Simulation summary

| compound | space group | method | computed least direct gap [eV] | experiment |
|---|---|---|---|---|
| Ba(SCN)₂ | Pnnm, orthorhombic | DFT (PBEsol) | 3.36 | - |
| CePtSn | F-43m | hybrid DFT (HSE06) | 0.72 | - |
| Cs₂CrCl₆ | Fm-3m, cubic | r2SCAN+U | 0.43 | - |
| NaOCN | R3m, rhombohedral | hybrid DFT (HSE06) | 6.14 | - |
| KCrSbO₆ | P2₁/m, monoclinic | hybrid DFT (HSE06) | 3.84 | - |
| PbI₂ | P-62m, hexagonal | hybrid DFT (HSE06) | 2.61 | PbI2 (P-3m1): band gap 2.3 eV |
| AgRh(CO3)2 | P-31c | hybrid DFT (HSE06) | 3.49 | - |
| Na₂AuAs | Cmcm, orthorhombic | DFT (r2SCAN) | 0.59 | - |
| SrAuH | P-6m2, hexagonal | hybrid DFT (HSE06) | 3.15 | - |
| AgZnAsO₄ | I-4, tetragonal | hybrid DFT (HSE06) | 3.34 | - |
| NaInCl2 | P4/mmm | hybrid DFT (HSE06) | 1.59 | - |
| hexagonal Mg₃BN₃ | - | r2SCAN+rVV10 | 1.77 | - |